Simulation summary

Task: estimate the transition-state theory on rev-vdW-DF2//r2SCAN+rVV10 result for H2 adsorbed on a full inhibitor layer of acetic acid (bound by AcOH + OH* → C2H3O2* + H2O; 0.7 per nm²) on methylated amorphous SiO2 (a model of SiOCH), with 2.8 Si-CH3 and 1.4 OH per nm² (1.45 nm² cell) (remark: r2SCAN+rVV10 missed its lab check on layers' densities and losses; one patch of a glass that a learned potential made; the slab may have a lower form).
Answer: lg(k_des/s⁻¹), molecular desorption, T = 150 °C 12.5, lg(k_des/s⁻¹), molecular desorption, T = 250 °C 12.5, lg(k_des/s⁻¹), molecular desorption, T = 350 °C 12.5 and lg(k_des/s⁻¹), molecular desorption, T = 450 °C 12.5